Compound & Space group & experiment & Method & Remark & Result \\
\hline
HfMoO4 & P21 & - & DFT-PBEsol & - & theoretical band gap E_g 0.00 eV \\
In7P3Sb4 & Imm2 & - & PET-OMat-S (machine-learned potential) & - & formation energy per atom -0.12 eV per atom \\
GeSb2Te4 & I-4m2 & GeSb2Te4 (phase not stated): formation enthalpy = -92 kJ/mol & DFT (LDA) & doubtful: it includes the strain energy of another functional's geometry & formation energy per atom 0.03 eV per atom \\
InLi3 & Fm-3m & - & DFT (r2SCAN) & - & density of electronic states g(E) within roughly 0.2 eV on either side of the Fermi level 0.381 states/eV per atom; avg. Fermi velocity v_F 8.927 10⁵ m/s \\